## clean Cu(111), reaction [C4H7O2]* + Ru(EtCp)2 → EtCp* + [C4H7O2]Ru(EtCp)* (Ru(EtCp)2 = bis(ethylcyclopentadienyl)ruthenium) at a full inhibitor layer of butanoic acid (bound by nPrCOOH → C4H7O2* + ½ H2; 6.1 per nm²), less one molecule per cell,, cell footprint 1.48 nm², gas pressure set to 10 Pa
transition-state theory on r2SCAN+rVV10 results
remark: not checked against measurements; a surface atom is drawn up, over an unknown barrier; from a constrained structure, not a true saddle; with estimated vibrations
log10 of the prefactor of the reaction from the adsorbed state in s⁻¹ (250 °C): 13.9
log10 of the rate constant of the reaction from the adsorbed state in s⁻¹ (250 °C): -42.8

## clean W(110), reaction [C3H4F3S]* + Hf(NMe2)4 → NMe2* + [C3H4F3S]Hf(NMe2)3 (Hf(NMe2)4 = tetrakis(dimethylamido)hafnium) at a full inhibitor layer of CF3C2H4SH (bound by CF3C2H4SH → C3H4SF3* + ½ H2; 6.1 per nm²), cell footprint 1.48 nm², gas pressure set to 10 Pa
transition-state theory on r2SCAN+rVV10 results
remark: not checked against measurements; an inhibitor lifts off the surface, over an unknown barrier; from a constrained structure, not a true saddle; with estimated vibrations
log10 of the prefactor of the reaction from the adsorbed state in s⁻¹ (250 °C): 8.5
log10 of the rate constant of the reaction from the adsorbed state in s⁻¹ (250 °C): -85.5